Simulation summary

ωB97M-V//ωB97X-D3(BJ) run on WOF4 + Al(CH3)3 → WO(CH3)F3 + Al(CH3)2F (gas-phase ligand exchange) (remark: not checked against measurements) finished: transition-state enthalpy at 298 K (relative to the separated reactants, singlet path, step 2 of 2) = -43.5 kJ/mol
r2SCAN on r2SCAN+rVV10 geometries run on amorphous hydrogenated silicon carbonitride (a-SiCN:H) containing 21 at.% hydrogen (Si46N32C26H28 model), one H2O molecule, at the minimum-energy site of one simulation cell, centre 1.9 Å from the closest atom of the guest-free glass, closest contact H···H = 1.59 Å (remark: not checked against measurements; the glass is a bond-switching model; for the intact gas, which may also react with the glass) finished: solution energy (from the free gas, negative if bound) = -0.35 eV
a collision-limit estimate on PBE0-D3(BJ) run on the gas-phase reaction BH2F → BHF + H (remark: not checked against measurements) finished: log10 of an upper bound on the high-pressure rate constant in s⁻¹ (200 °C) = -29.4, log10 of an upper bound on the high-pressure rate constant in s⁻¹ (300 °C) = -21.3, log10 of an upper bound on the high-pressure rate constant in s⁻¹ (400 °C) = -15.6
PBEsol on r2SCAN+rVV10 geometries run on perovskite-type SrTiO3 in which barium replaces 4 of the strontium atoms in 8 formula units, one quasi-random cell, (001) film at -3% biaxial strain, space group P42mc, pseudocubic axes a ≤ b (remark: not checked against measurements; for one orientation of the dopants) finished: mean Born effective charge of Sr along a = 2.58 e, mean Born effective charge of Sr along b = 2.58 e, mean Born effective charge of Sr along c = 2.66 e, mean Born effective charge of Ba along a = 2.71 e, mean Born effective charge of Ba along b = 2.71 e, mean Born effective charge of Ba along c = 2.95 e
RPBE//rev-vdW-DF2 run on Al(CH2CHCH2)I adsorbed on Al/Ni-terminated NiAl(110) (remark: the same calculation in rev-vdW-DF2 missed its lab check) finished: formation energy (against Al(s), CH4(g), HI(g) and H2(g)) = 1.99 eV
transition-state theory with Eckart tunneling on PW6B95-D3(BJ)//ωB97X-D3(BJ) run on the gas-phase protolysis BCl3 + HI → BCl2I + HCl (remark: the same calculation in ωB97M-V missed its lab check on rates) finished: log10 of the rate constant in cm³ molecule⁻¹ s⁻¹ (100 °C, high-pressure limit) = -27.0, log10 of the rate constant in cm³ molecule⁻¹ s⁻¹ (200 °C, high-pressure limit) = -23.9, log10 of the rate constant in cm³ molecule⁻¹ s⁻¹ (300 °C, high-pressure limit) = -21.9, log10 of the rate constant in cm³ molecule⁻¹ s⁻¹ (400 °C, high-pressure limit) = -20.5
rev-vdW-DF2//r2SCAN+rVV10 run on amorphous Al2O3 surface bearing 7.2 OH groups per nm², reaction [C6H6N]* + Mo(cht)(CO)3 → [C6H6N]Mo(cht)(CO)2* + CO (Mo(cht)(CO)3 = tricarbonyl(cycloheptatriene)molybdenum) at a full inhibitor layer of aniline (bound by aniline + OH* → C6H6N* + H2O; 4.5 per nm²), less one molecule per cell,, in-plane cell area 1.11 nm² (remark: not checked against measurements; a spectator ligand has slipped on or left its metal; from a constrained structure, not a true saddle; one patch of a glass that a learned potential made; the slab has a lower form) finished: transition-state energy (relative to the separated reactants) = 1.80 eV, activation barrier (from the adsorbed state) = 2.40 eV
r2SCAN-D4//ωB97X-D3(BJ) run on the gas-phase dissociative ionization e⁻ + Ga(OSiH3) → Ga + SiH3O⁺ (rearranged) + 2 e⁻ (remark: not checked against measurements) finished: thermochemical threshold energy at 0 K = 11.29 eV
RPBE on rescaled rev-vdW-DF2 geometries run on As in place of one Ni atom 2.0 Å below the ferromagnetic Ni(111) surface (remark: the same calculation in rev-vdW-DF2 missed its lab check on pure metals) finished: substitution energy (As taken from gaseous AsH3 minus 3/2 H2, Ni returned to ferromagnetic solid Ni) = -0.70 eV, segregation energy (from the like site 4.0 Å deep, negative if this site is favored) = 0.04 eV
rev-vdW-DF2//r2SCAN+rVV10 run on amorphous Si2N2O with 1.7 × 10¹⁴ NH2/cm², 3.4 × 10¹⁴ OH/cm² and 3.4 × 10¹⁴ NH/cm², etch step (*NH)2(*O)Si(OH) + HCl(g) → (*NH)(*O)SiCl(OH) + *NH2 (HCl breaking the Si-N back bond), reacting Si: initial d(Si-O) = 1.62, 1.66 Å, d(Si-N) = 1.70, 1.73 Å, 1.73 Å bond broken, 1.18 nm² supercell (remark: r2SCAN+rVV10 missed its lab check on barriers; a higher saddle may lie on the way; a proton is already shared or passed in the adsorbed state; its edge-sharing tetrahedra may be unusually reactive; one patch of a glass that a learned potential made; one site of one small amorphous model; the saddle covers only a later part of the step; the surface is metastable, as it has a lower form) finished: activation barrier (from the adsorbed state) = 0.82 eV
ωB97M-V/C-PCM//B3LYP-D4 run on the aqueous reaction SiH2(CH3)(SiH2OH) + H2O → SiH3(CH3) + SiH2(OH)2, undissociated molecules at 1 mol/L in pure water, no explicit solvent (remark: checked against only a few measurements) finished: Gibbs energy of reaction at 25 °C = -127.0 kJ/mol
r2SCAN+rVV10 run on single Rh atom on suspended 1H-MoS2 monolayer with a 21.8° 5-7 tilt grain boundary having Mo-Mo bonds, at its adsorption site finished: Bader charge of Rh = -0.07 e, shortest Rh-S distance = 2.32 Å, shortest Rh-Mo distance = 2.51 Å
r2SCAN ΔSCF on r2SCAN+rVV10 geometries run on gaseous trimethoxyphosphine (P(OMe)3), O atom (bonded to C and P; one of 3 alike), in the isolated-molecule limit finished: core-level O 1s binding energy (from the vacuum level, calibrated to one measured line) = 538.22 eV, core-level O 1s binding-energy shift (relative to O bonded to 2 H in gaseous H2O) = -1.68 eV, initial-state part of the O 1s shift (relative to O bonded to 2 H in gaseous H2O) = 0.24 eV, final-state (screening) part of the O 1s shift (relative to O bonded to 2 H in gaseous H2O) = -1.92 eV
RPA@PBEsol//r2SCAN+rVV10 run on H2O adsorbed on clean Ge(100)-(2×2), primitive cell, buckled dimers, coverage 0.78 × 10¹⁴ cm⁻², molecular state (remark: this method missed its lab check) finished: adsorption energy (negative if bound) = -0.45 eV
PBE0-D3(BJ) run on the gas-phase reaction Bi(OiPr)3 → BiH(OiPr)2 + Me2CO finished: magnitude of the transition state's imaginary frequency = 492 cm-1, C-H distance in the transition state (breaking bond) = 1.443 Å, Bi-O distance in the transition state (breaking bond) = 2.458 Å, Bi-H distance in the transition state (forming bond) = 1.965 Å
r²SCAN run on silicon carbide in #186, 4H phase, stretched in the [10-10] direction, transverse and shear stresses relaxed finished: volume change (at 15% tensile strain) = 12.3 %, volume change (at 17.5% tensile strain) = 14.7 %, volume change (at 18.8% tensile strain) = 16.0 %, volume change (at 20% tensile strain) = 17.3 %
r2SCAN+rVV10 run on monoclinic (P21/c) ZrO2 with La on 12.5% of the cation sites and compensating vacancies on 3.12% of the O sites, stress-free, one quasi-random Zr28La4O62 cell finished: effective coordination number of La = 6.6, mean bond length of La = 2.399 Å, effective coordination number of Zr = 6.5, mean bond length of Zr = 2.139 Å, effective coordination number of O = 3.3, mean bond length of O = 2.153 Å
scalar-relativistic ωB97M-V run on isolated Ne⁰–Ba⁰ atom pair, pair energy minus the sum of the isolated-atom energies, lowest state found (remark: not checked against measurements) finished: interaction energy (0.6 Å apart) = 623.9 eV, interaction energy (0.7 Å apart) = 385.7 eV, interaction energy (0.8 Å apart) = 236.8 eV, interaction energy (0.9 Å apart) = 146.5 eV, interaction energy (1 Å apart) = 93.12 eV, interaction energy (1.1 Å apart) = 61.27 eV
rev-vdW-DF2 run on In_3 on monolayer h-BN, unreacted adsorbed state (remark: the same calculation in r2SCAN+rVV10 missed its lab check) finished: energy of the heaped or upright form less the flat-lying form = 0.12 eV
PBEsol ΔSCF on r2SCAN+rVV10 geometries run on bare amorphous InGaZnO4, C atom (in C6H15InN; bonded to 2 H, C and In) of reacted (3-dimethylaminopropyl)dimethylindium (split into C6H15InN (on O) and CH3 (on In)), coverage 0.86 per nm² (remark: not checked against measurements; one small patch, and a learned potential made the glass; other products may be lower) finished: core-level C 1s binding-energy shift (relative to C bonded to 2 H, C and In in gaseous InMe2(dmp)) = 0.74 eV
ωB97M-V//PBE0-D3(BJ) run on gas-phase reaction AlCl(OiPr)2 → AlCl(OiPr) + OiPr (remark: not checked against measurements) finished: bond dissociation enthalpy at 298 K = 485.8 kJ/mol, Gibbs energy of reaction at 298 K and 1 bar = 428 kJ/mol, Gibbs energy of reaction at 500 K and 1 bar = 386 kJ/mol, Gibbs energy of reaction at 700 K and 1 bar = 344 kJ/mol
CCSD(T)//ωB97X-D3(BJ) run on gas-phase dissociative electron attachment e⁻ + TeH(NHMe) → Te(NHMe) + H⁻ (remark: not checked against measurements) finished: thermochemical threshold energy at 0 K = 1.86 eV
PBE0-D3(BJ)//ωB97X-D3(BJ) run on electron-impact dissociative attachment of RhOI gas forming RhI and O⁻ (remark: not checked against measurements) finished: thermochemical threshold energy at 0 K = 2.27 eV
PBE0-D3(BJ)//ωB97X-D3(BJ) run on gas-phase dissociative electron attachment e⁻ + EtSH → C2H5 + SH⁻, parent molecule: ethanethiol (remark: not checked against measurements) finished: thermochemical threshold energy at 0 K = 0.87 eV